Crystal; System; Method; Remark; Hopping barrier to a neighbouring vacant Hf site [eV]
Sn substituting for Hf in amorphous Hf₄₁Si₁₁N₄₈; site average; PBEsol on r²SCAN geometries; "not checked against measurements; a learned potential made the glass; other atoms move most in some hops; some hops end in hardly any well; sites were chosen for an easy hop of the host's atom"; 0.67